compound	case	method	remark	vibrational frequency of F in the fixed host (lowest of three modes) [cm⁻¹]	vibrational frequency of F in the fixed host (middle of three modes) [cm⁻¹]	vibrational frequency of F in the fixed host (highest of three modes) [cm⁻¹]
one additional F atom incorporated in an amorphous Hf₄₁Si₁₁N₄₈ matrix	in one cell, at the most stable site, with nearby atoms Hf 2.10, Hf 2.15, N 2.67 Å away	DFT-r2SCAN	a learned potential made the glass	148	242	477